## Mo(110)-(2×1) with 0.5 ML of O in threefold hollow sites, surface Mo atom (bonded to O and 10 Mo, and to O of the adsorbate; 1.1 Å below the adsorbate-free surface's top heavy atom) beside the adsorbed product of the step H2O → OH* + H* (H2O dissociates at a bond to H), coverage = 0.89/nm2
r²SCAN on r²SCAN+rVV10 geometries results
remark: the product may have lower forms
ground-state q_Bader(Mo): 0.55 e
final-state partial charge on Mo from Bader analysis, including the charge of the core hole: 0.11 e

## amorphous HfO2 with 6.7 F per nm², Mo atom (in ClMoO2; bonded to 2 O and Cl, and to O of the surface) of reacted MoO2Cl2 (split into ClMoO2 (on Hf and O) and Cl (on Hf)), coverage 0.84 per nm²
r²SCAN on r²SCAN+rVV10 geometries results
remark: one small patch, and a learned potential made the glass; the surface is metastable, as it has a lower form; other products may be lower
ground-state q_Bader(Mo): 2.58 e